| formula | symmetry | case | method | remark | surface energy σ [J m-2] |
|---|---|---|---|---|---|
| tetragonal CsRbH₂Cl₄(100) | I422 | film thickness 7.2 Å | HISS+SOC | doubtful: it includes the strain energy of another functional's geometry | 0.0 |
| orthorhombic SrPd₂Sb(100) | Pnma | film thickness 11.6 Å | TM | doubtful: it includes the strain energy of another functional's geometry | 1.2 |
| MgAg2GeS4 | I-4 | (100) surface, 11.3 Å film | r²SCAN+rVV10 | - | 0.8 |
| Hf3Si | I-4 | (110) surface, 7.6 Å film | DFT-PBEsol | - | 2.1 |
| orthorhombic CuHgSI(010) | Pna2₁ | film thickness 12.5 Å | DFT-PBEsol | - | 0.3 |
| orthorhombic Ag₂SnTe₃(010) | Fdd2 | film thickness 20.3 Å | DFT-PBEsol | - | 0.3 |
| Heusler Ni2MnSn | Fm-3m | (110) surface, 8.4 Å film | DFT-PBEsol | - | 1.5 |
| hexagonal MnFe₂Ni(112̄0) | P6̄m2 | film thickness 7.3 Å | DFT (r2SCAN) | doubtful | 1.8 |
| TaAlN2 | P3m1 | (11-20) surface, 4.7 Å film | hybrid DFT (HSE06) | doubtful: it includes the strain energy of another functional's geometry | 1.5 |
| tetragonal WRh(110) | P4/mmm | film thickness 9.7 Å | DFT-PBEsol | - | 3.4 |
| rhombohedral TaMo₇(101̄0) | R3̄m | film thickness 5.1 Å | PET-OMat-S (machine-learned potential) | - | 2.8 |
| Ca3InN3 | Cmcm | (001) surface, 5.0 Å film | r²SCAN+rVV10 | doubtful: it includes the strain energy of another functional's geometry | 0.8 |
| monoclinic La₅Ga₂(001) | C2/c | film thickness 4.3 Å | hybrid DFT (HSE06) | doubtful: it includes the strain energy of another functional's geometry | 0.9 |
| hexagonal Hf₂Fe₃Sn(101̄0) | P6₃/mmc | film thickness 13.1 Å | DFT (r2SCAN) | doubtful: it includes the strain energy of another functional's geometry | 2.4 |
| NaSrBi | P-62m | (10-10) surface, 21.6 Å film | DFT-PBEsol | - | 0.6 |
| orthorhombic Ge₃C₂(110) | Imm2 | film thickness 4.9 Å | DFT (LDA) | doubtful: it includes the strain energy of another functional's geometry | 1.9 |